First-principles data

r2SCAN run on S diffusion along the Σ9 (114)[1-10] symmetric tilt grain boundary in fcc Cu (remark: this method missed its lab check) finished: ΔE for moving the solute from its most stable bulk Cu site to the segregation site (negative = downhill) = -0.51 eV